Simulation summary

Cs2KSbI6 (No. 225) / HSE06@PBE / calculated minimum direct band gap 2.995 eV
cubic perovskite KMnF3 (Pm-3m), spins alternating (110) planes / DFT (PBE) (remark: doubtful: it includes the strain energy of another functional's geometry) / total energy relative to the ferromagnetically initialized calculation -36.45 meV per Mn atom
SnGeSi2O8 (No. 6) / rSCAN / hole conductivity effective mass (directional harmonic mean) 1.443 m0
Pb3SeTe2 (P-6m2) / DFT (PBEsol) / single-crystal elastic constant C33 83.13 GPa / single-crystal elastic constant C44 31.58 GPa
Ba2ScNbO6 (P4/mmm), -3% biaxial strain in the (001) plane / r2SCAN meta-GGA (remark: doubtful) / hole conductivity effective mass (directional harmonic mean) 1.597 m0
Au2CdSiSe4 (No. 82) / DFT (PBEsol) / heat of formation -0.20 eV per atom
SnSSe (No. 156), ordered P3m1 structure with 10% unlike-atom pairs / PET-OMat-S+D3(BJ) (machine-learned potential) / energy per atom referenced to the P3m1-ordered phase with 20% unlike pairs -0.724 meV/atom
Al3P2As (No. 156) / SCAN (remark: doubtful: it includes the strain energy of another functional's geometry) / heat of formation -0.70 eV per atom
Ba2BiVO6 (No. 87) / PET-OMat-S (machine-learned potential) / cell volume per atom 15.2 Å³ per atom
SnHgS2 (No. 6) / rVV10 / Hg-site bond length averaged over the 3 nearest neighbours 2.858 Å
TiTaC2 (No. 123) / RPBE / density of states within about 0.2 eV of the Fermi energy 0.294 states/eV per atom / average Fermi velocity 6.930 10⁵ m/s
ScSn3Si4 (No. 221) / MACE-MPA-0 (machine-learned potential) (remark: without LO-TO splitting) / highest-frequency Γ mode without LO–TO splitting 255 cm-1